Calculated properties

r2SCAN molecular dynamics run on (101)-oriented α-cristobalite SiO2 with surface fluorine at an areal density of 4.9 × 10¹⁴ cm⁻², recoil ejection of SiF from the surface, kick 25° from the outward normal at a random open azimuth to the group SiF as a whole, which has 3 Si-O bonds to the surface and whose Si lies 1.45 Å below the highest atom, 1.63 nm² cell at 0 K (remark: not checked against measurements; the threshold for a recoil of one of its atoms alone could be quite different) finished: recoil energy threshold = 22.5 eV, recoil-threshold to frozen-atom-removal energy ratio = 1.40